First-principles data

## CdHgC4N4Se4 (#1), substitutional sulfur impurity at the selenium site (S_Se), substitution level 1/8
r2SCAN results
a-axis lattice constant: 4.587 Å
lattice parameter b: 8.614 Å
lattice constant c: 8.632 Å
avg. dopant–NN distance: 1.634 Å
ΔV/V (per-atom volumes): -1.227 %